Computed values

When a neutral missing N atom (site 3 of 6) in ordered Ga2.5Al1.5N3As [P3m1] (48-atom cell) is calculated with SCAN+rVV10, the D(E) averaged from about 0.4 eV below to about 0.4 eV above EF is 0.140 states/eV per atom. When an Au substitutional on Rh (next to 2 Cu, 6 Mg and 6 Rh) in CuRh6Mg5 [C2/m] (1 in 12) is calculated with vdW-DF3-opt1, the D(E) averaged from about 0.4 eV below to about 0.4 eV above EF is 0.777 states/eV per atom.